First-principles data

rVV10 predicts that a sheet of Mo5S3Se7 in Cm (2 layers) has a cleavage energy of 0.5 J/m2.

r2SCAN gives a Si_{Al} center (5-fold site) in Y3Ag3Al8 in #12 (on 1 of 16 sublattice sites) a substitution energy of 0.3 eV.

HSE06+D3(BJ) predicts that an As_{Se} center (site 2 of 3) in In4Se3S in #187 (on 1 of 18 sublattice sites) has a calculated widest gap near the Fermi level of 0.579 eV, a calculated gap between filled and empty levels of 0.147 eV and a largest spin moment on one atom of 0.218 μB.

LDA gives a Cl_{Te} center in ZrNbSe2Te2 in #10 (on 1 of 8 sublattice sites) a density of states within about 0.4 eV of the Fermi level of 0.481 states/eV per atom.